According to PBEsol, TiCu₃Al (Cmcm) has a bulk modulus B0 of 152 GPa.

At the PBEsol level, Al₆AsSb₅ (Pmm2) shows a bulk modulus B0 of 56 GPa.